Simulation summary

- trigonal Ni₂Cu₇ in P-31m, neutral Ni-on-Cu antisite (Ni(Cu)) (next to 6 Cu and 6 Ni), 27 atoms per supercell: r2SCAN+rVV10 density of states within about 0.4 eV of the Fermi level 0.576 states/eV per atom
- orthorhombic ordered NbAs₀.₃₇₅P₀.₆₂₅ in Pmm2: optB86b-vdW density of states within about 0.4 eV of the Fermi level 0.296 states/eV per atom
- Hf6Zr2Mn in P-62m: TM density of states within about 0.4 eV of the Fermi level 1.151 states/eV per atom
- B20 PtAl in P2₁3, Mn on the Pt site (Mn(Pt)), Mn doping level: 3.12%: HSEsol density of states within about 0.4 eV of the Fermi level 0.115 states/eV per atom, spin polarisation near the Fermi level -5.53 %, largest spin moment on one atom 4.246 μB
- Ba2Zn3Ga4Sn in P-4m2, neutral Ga vacancy (site 2 of 3), 30-atom cell: r2SCAN density of states within about 0.4 eV of the Fermi level 0.335 states/eV per atom
- monoclinic ZrCu₅Al₇ in C2: r2SCAN+D3(BJ) density of states within about 0.4 eV of the Fermi level 0.244 states/eV per atom
- trigonal Mo₂VSnS₈ in P3m1, neutral missing Mo atom (Va(Mo)) (site 2 of 2), 36 atoms per supercell: HSE06 density of states within about 0.4 eV of the Fermi level 0.092 states/eV per atom, spin polarisation near the Fermi level 16.42 %, net spin moment of the cell 3.068 μB, largest spin moment on one atom 1.157 μB
- monoclinic Pd₈AgZn₂ in C2/m, neutral H interstitial defect (Hᵢ), 33 atoms per supercell: WC density of states within about 0.4 eV of the Fermi level 0.753 states/eV per atom
- tetragonal Fe₂Co in I4/mmm: PBEsol density of states within about 0.4 eV of the Fermi level 0.684 states/eV per atom, spin polarisation near the Fermi level -30.35 %, largest spin moment on one atom 2.620 μB
- tetragonal ScHfPd₆ in P4/mmm, Cd on the Pd site (Cd(Pd)) (next to 4 Hf and 8 Pd), 1 in every 24 substituted: HSE06 (remark: doubtful: the average over energy may be far from the value at the Fermi level itself, and can even change the other way) density of states within about 0.4 eV of the Fermi level 0.126 states/eV per atom
- trigonal Nb₂CSe₂ in P-3m1, N on the C site (N(C)), N doping level: 11.1%: rVV10 (remark: doubtful: the cells may differ in a second way, such as a distortion that only some of them made, so their differences needn't come from the stated change) density of states within about 0.4 eV of the Fermi level 0.270 states/eV per atom
- YScB4 in P6/mmm, neutral Y-on-Sc antisite, 24-atom cell: r2SCAN+rVV10 density of states within about 0.4 eV of the Fermi level 0.286 states/eV per atom
- orthorhombic Ta₅GaSi₂ in Fmmm, Cd on the Ga site (Cd(Ga)), 1 in every 4 substituted: HSE06 density of states within about 0.4 eV of the Fermi level 0.207 states/eV per atom
- tetragonal CaPt₇Bi₂P₂ in I4/mmm: r2SCAN density of states within about 0.4 eV of the Fermi level 0.336 states/eV per atom
- TaSi2 in P3212, Li substituting for Ta, 1 in 9: PBEsol density of states within about 0.4 eV of the Fermi level 0.278 states/eV per atom
- monoclinic Ta₄MoS₃Se₇ in Cm, P on the S site (P(S)) (site 3 of 3), 1 in every 9 substituted: r2SCAN density of states within about 0.4 eV of the Fermi level 0.516 states/eV per atom
- Sr3Mg9Zn2 in Immm, neutral Mg-on-Zn antisite, 42-atom cell: r2SCAN density of states within about 0.4 eV of the Fermi level 0.548 states/eV per atom
- tetragonal V₄W₃Mn in P4/mmm: HSE06 density of states within about 0.4 eV of the Fermi level 0.538 states/eV per atom
- orthorhombic Sc₂ZnAl₃ in Pmm2: HSE06 density of states within about 0.4 eV of the Fermi level 0.368 states/eV per atom, shear modulus (Hill average) 73.51 GPa, Young's modulus (Hill average) 172.1 GPa, Poisson's ratio (Hill average) 0.171
- hexagonal Sr₇Ag₃ in P6₃mc, Li on the Ag site (Li(Ag)), Li doping level: 16.7%: LDA density of states within about 0.4 eV of the Fermi level 0.940 states/eV per atom
- BaMgIn3 in I4mm, neutral In vacancy (5-fold site), 25-atom cell: HSE06 density of states within about 0.4 eV of the Fermi level 0.357 states/eV per atom
- tetragonal AuGa₂Se₄ in P-42m, Si on the Ga site (Si(Ga)), 1 in every 8 substituted: PBEsol density of states within about 0.4 eV of the Fermi level 0.407 states/eV per atom
- tetragonal Ru₂ZnO₆ in P4₂/mnm: r2SCAN+SOC (remark: doubtful: the average over energy may be far from the value at the Fermi level itself, and can even change the other way) density of states within about 0.4 eV of the Fermi level 0.558 states/eV per atom
- PdSe2 in Pa-3, Cr substituting for Pd, 1 in 8: PBEsol density of states within about 0.4 eV of the Fermi level 0.592 states/eV per atom, spin polarisation near the Fermi level -1.17 %, net spin moment of the cell 0.277 μB, largest spin moment on one atom 0.458 μB
- monoclinic Ti₄Co₃Pt in C2/m: optPBE-vdW density of states within about 0.4 eV of the Fermi level 1.193 states/eV per atom, spin polarisation near the Fermi level 1.24 %, largest spin moment on one atom 0.428 μB
- hexagonal Sc₃Zr₃FeBi₂ in P-62m: HSE12s+SOC (remark: doubtful: the cells may differ in a second way, such as a distortion that only some of them made, so their differences needn't come from the stated change) density of states within about 0.4 eV of the Fermi level 0.771 states/eV per atom
- ScAuGa in P31m: HSE06 density of states within about 0.4 eV of the Fermi level 0.224 states/eV per atom
- tetragonal Ir₃Cu in P4/mmm: HSE06 density of states within about 0.4 eV of the Fermi level 0.541 states/eV per atom, shear modulus (Hill average) 166.6 GPa, Young's modulus (Hill average) 421.3 GPa, elastic constant C11 598.0 GPa, elastic constant C12 146.0 GPa, elastic constant C13 218.5 GPa
- tetragonal MgNi₂AuN in P4/mmm: HSE06 density of states within about 0.4 eV of the Fermi level 0.353 states/eV per atom
- orthorhombic Hf₃Zr₃CN₅ in Pmm2, neutral missing N atom (V(N)) (site 4 of 5), 24 atoms per supercell: PBEsol density of states within about 0.4 eV of the Fermi level 0.307 states/eV per atom
- Ta4Co3 in P6/mmm, neutral Ta vacancy (15-fold site), 28-atom cell: r2SCAN+rVV10 density of states within about 0.4 eV of the Fermi level 0.943 states/eV per atom
- tetragonal Pt₉AuCu₂ in P4/mmm, neutral missing Pt atom (V(Pt)) (site 4 of 4), 48 atoms per supercell: HISS density of states within about 0.4 eV of the Fermi level 0.545 states/eV per atom